formula; symmetry; functional; result
Ca2MoO6Sc; C2/m; PBEsol; volume 12 Å³/atom
Ag3Au2Pd4; C2/m; HSE06; calculated band gap 0.0 eV